Calculated properties

formula  space group  case  method  result
Ni6Zn5Al  P2/m  -  DFT (r2SCAN)  modulus of elasticity in shear 73 GPa; Young's modulus (Y) 193 GPa
TiVCo intermetallic  P4/nmm  -  DFT (r2SCAN)  volumetric mass density 6.46 g cm⁻³; atomization energy per atom 4.86 eV per atom; total density of states (TDOS) at EF 0.53 per eV per atom
ScTi₄Co₃Pd₁₂ intermetallic  R3m  -  DFT (r2SCAN)  volumetric mass density 9.74 g cm⁻³; E_hull (compound itself excluded from the hull) 50 meV/atom; total density of states (TDOS) at EF 0.41 per eV per atom
InGaSb2  C2/m  start: HSE06  G0W0@HSE06 with spin-orbit coupling  G0W0 class margin 0.28 eV; E_inv (G0W0, negative for inverted bands) -0.28 eV; lasting inversion energy from one-shot GW -0.28 eV
lanthanum aluminum chromium nitride La₂AlCr₂N₅  P1̄  -  DFT (r2SCAN)  ΔEf -1.18 eV per atom
ScGeNbO₆  P2₁/c  -  DFT (r2SCAN)  average volume per atom 10.8 A^3/atom
AgAsS  Pnma  start: HSE06  G0W0@HSE06 with spin-orbit coupling  G0W0 class margin 0.91 eV; E_inv (G0W0, negative for inverted bands) 0.91 eV
lithium copper vanadate (LiCuVO₄)  Imma  -  r²SCAN+U  ΔEf -1.97 eV per atom